compound & space group & method & magnetization M [Bohr magnetons per atom] \\
\hline
Co$_{2}$NiAl & P4/mmm, No. 123 & PBEsol+SOC & 0.69 \\